Compound & Symmetry & System & Functional & Remark & Result \\
\hline
Y2PtAs2 & P63mc & (11-20) surface, 8.5 Å film & DFT (PBEsol) & - & EA 3.83 eV \\
PtSnS$_2$Se$_2$ & Cm, no. 8 & isolated sheet, 1-layer & HSE06+D3 & - & nearest-neighbor distance averaged over all atoms 2.456 Å; thickness t measured between outermost atomic centres 2.886 Å; lattice constant a 3.663 Å; lattice constant b 6.317 Å \\
Co3AuSb12 & R-3 & neutral Sb vacancy (next to 2 Co), 32-atom cell & DFT (r2SCAN) & - & largest displacement of a host atom 0.305 Å \\
PdCo$_3$Fe$_4$(110) surface & I4$_1$/amd, no. 141 & 10.2 Å slab & DFT (PBEsol) & - & nearest-neighbor distance averaged over all atoms 2.398 Å; vertical distance between the film's topmost and bottommost nuclei 8.365 Å; shortest nearest-neighbor distance 2.319 Å \\
Cu$_2$Ti(100) surface & Cmcm, no. 63 & 7.9 Å slab & DFT (r2SCAN) & - & nearest-neighbor distance averaged over all atoms 2.557 Å; vertical distance between the film's topmost and bottommost nuclei 6.736 Å; shortest nearest-neighbor distance 2.537 Å \\
ZrRb$_2$Cl$_4$Br$_2$ & I4/m, no. 87 & Ta-for-Zr substitution (TaZr), 1/4 substitution & DFT (LDA) & - & net spin magnetization integrated over the cell 1 μ_B; highest spin magnetic moment among all atomic sites 0.627 μ_B \\
K$_2$HSBr & P2$_1$/m, no. 11 & - & r²SCAN+D4 & - & formation energy per atom -1.41 eV per atom \\
AmI$_2$ & P2$_1$/c, no. 14 & - & OFR2 & - & highest spin magnetic moment among all atomic sites 6.827 μ_B \\
Pd$_3$AsSe & C2/m, no. 12 & - & DFT (r2SCAN) & - & lattice constant a 15.37 Å; lattice constant b 3.596 Å; unit-cell parameter c 6.514 Å; ρ 8.774 g/cc; nearest-neighbor distance averaged over all atoms 2.461 Å; conventional unit cell angle β 95.81 ° \\
KNaCdSnS4 & I-4 & (100) surface, 7.0 Å film & SCAN+rVV10 & - & EA 3.71 eV \\
Al$_3$SrSi & I4mm, no. 107 & - & hybrid DFT (HSE06) & - & density of states within about 0.4 eV of the Fermi energy 0.308 states/eV per atom \\
Al$_4$GaP$_4$As(010) surface & Cm, no. 8 & 3.9 Å slab & TASK & - & EA 3.13 eV \\
Cr$_2$Mo & Fd$\bar{3}$m, no. 227 & vanadium-for-Cr substitution, 1/16 substitution & r²SCAN-L & - & ΔE$_{sub}$ -0.20 eV \\
Pt$_8$Mg & I4/mmm, no. 139 & Cu-for-Pt substitution (CuPt) (next to 1 Mg and 11 Pt), 1/24 substitution & DFT (PBEsol) & - & ΔE$_{sub}$ 0.10 eV \\
BiTl$_2$ScS$_4$ & P2/m, no. 10 & Pb-for-Bi substitution (PbBi), 1/4 substitution & r²SCAN+SOC & - & ΔE$_{sub}$ 0.24 eV \\
MoTi$_2$(001) surface & I4/mmm, no. 139 & 14.1 Å slab & hybrid DFT (HSE06) & - & density of states within about 0.2 eV of the Fermi energy 1.110 states/eV per atom \\
Al$_6$Co$_6$Nb$_2$WTa & I4mm, no. 107 & - & MS1 & doubtful: it includes the strain energy of another functional's geometry & enthalpy of mixing ΔH$_{mix}$ from the P4mm end members TaNbCo$_3$Al$_3$ and WNbCo$_3$Al$_3$ -27.87 meV per atom \\
hexagonal BiK$_3$(0001) surface & P6$_3$/mmc, no. 194 & 5.4 Å slab & r²SCAN+SOC & doubtful: it includes the strain energy of another functional's geometry & E$_{surf}$ 0.20 J m⁻² \\
orthorhombic perovskite ZrCaO$_3$ & - & Er-for-Ca substitution (ErCa), 1/8 substitution & SevenNet-0+D3(BJ) (machine-learned potential) & - & ΔE$_{sub}$ -0.40 eV \\
Li$_3$Cs$_3$As$_2$ & R$\bar{3}$m, no. 166 & Sn-for-As substitution (SnAs), 1/8 substitution & r²SCAN50 & doubtful & computed maximum bandgap in the neighbourhood of the Fermi energy 2.904 eV; computed E$_{gap}$ (HOMO-LUMO) 2.904 eV \\
In$_2$Au$_3$AgBa$_3$ & Cm, no. 8 & - & DFT (PBEsol) & - & density of states within about 0.4 eV of the Fermi energy 0.643 states/eV per atom; enthalpy of mixing ΔH$_{mix}$ from the C2/m end members Ba$_3$Au$_4$In$_2$ and Ba$_3$Ag$_4$In$_2$ -3.565 meV per atom \\
Zn$_4$S$_3$Te & R3m, no. 160 & neutral Zn vacancy (VZn) (site 4 of 4), supercell size: 32 atoms & DFT (r2SCAN) & doubtful & net spin magnetization integrated over the cell 0.222 μ_B; highest spin magnetic moment among all atomic sites 0.085 μ_B \\
Ba2Pt2Al & R-3m & (10-10) surface, 6.3 Å film & SCAN+rVV10 & - & computed energy gap 0.00 eV \\
half-Heusler IrTiAs(110) surface & F$\bar{4}$3m, no. 216 & 10.4 Å slab & DFT (r2SCAN) & - & EA 4.22 eV \\